First-principles data

compound & system & theory & length of the shortest adsorbate-to-surface S-Ir bond [Å] & length of the shortest adsorbate-to-surface O-Ir bond [Å] & largest Δd(S-O) on adsorption [Å] \\
\hline
SO$_2$ on the bare iridium (111) surface & 0.98 intact molecules per nm² & r2SCAN+rVV10 & 2.27 & 2.14 & 0.098 \\